Q: What does PBEsol give for a neutral missing Pd atom (VPd) (site 3 of 5) in Pd₁₂TiLa₃ (P4/mmm) (supercell size: 32 atoms)?
A: The density of electronic states g(E) within roughly 0.4 eV on either side of the Fermi level is 0.304 states/eV per atom.

Task: estimate the BEEF-vdW result for the ZnHg₃CdTe₅ (112̄0) surface (R3m) (9.1 Å thick film).
Answer: CBM depth below vacuum 4.33 eV

Q: What does AM05 give for AlZrHf₂N (Cmc2₁) (remark: doubtful: it includes the strain energy of another functional's geometry)?
A: The mixing enthalpy with respect to Cmcm Hf₃AlN and Cmcm Zr₃AlN is -1.136 meV atom⁻¹.

Q: What does PBEsol+DMFT give for Rh₆Co₂Ru (Immm)?
A: The maximum PM-phase persistent d-shell moment is 0.545 μ_B, the maximum equal-time d-shell moment is 1.634 μ_B and the mass enhancement factor is 1.435.

Q: What does HSE06 give for a neutral missing Mo atom (VMo) (site 1 of 4) in Mo₃W₅Ta (P1̄) (supercell size: 36 atoms)?
A: The density of electronic states g(E) within roughly 0.4 eV on either side of the Fermi level is 0.397 states/eV per atom.

Q: What does SCAN+rVV10 give for a Rh dopant on a Fe site (RhFe) in epsilon-iron monosilicide (substituted fraction x = 1/32) (remark: doubtful: it includes the strain energy of another functional's geometry)?
A: The substitutional energy is -0.35 eV.

Task: estimate the PBEsol result for the CoRhSrAs₂ (100) surface (I4̄m2) (7.8 Å thick film).
Answer: average nearest-neighbor distance 2.480 Å, slab thickness between the outermost nuclei 6.516 Å and shortest interatomic contact 2.239 Å

Q: What does r2SCAN give for Zn₃Sr₃Si₂Ge (R32)?
A: The volume is 24.2 Å3/atom.

Q: What does r2SCAN give for neutral antisite Ni on the Co sublattice (NiCo) (next to 4 B, 3 Co, 5 Fe and 3 Ni) in NiCo₄Fe₃B₄ (Cmm2) (supercell size: 36 atoms)?
A: The density of electronic states g(E) within roughly 0.4 eV on either side of the Fermi level is 0.548 states/eV per atom, the spin polarisation near the Fermi level is -53.63 %, the total magnetic moment per cell is 37.3 μ_B and the max. atomic spin moment ms is 2.591 μ_B.

Q: What does PBEsol give for a Ga dopant on a Fe site (GaFe) (next to 8 Fe) in D03 Fe₃Ge (substituted fraction x = 1/24)?
A: The density of electronic states g(E) within roughly 0.4 eV on either side of the Fermi level is 0.963 states/eV per atom, the spin polarisation near the Fermi level is 0.51 %, the total magnetic moment per cell is 35.75 μ_B and the max. atomic spin moment ms is 2.574 μ_B.

Task: estimate the LDA result for VNbY₂Se₈ (I4̄).
Answer: volume 24.3 Å3/atom

Task: estimate the PBEsol result for BiMnZr₃Sc₃Sb (P6̄) (remark: doubtful: it relaxed to a cell whose proportions differ from the given one's by over 8%).
Answer: formation enthalpy -0.47 eV per atom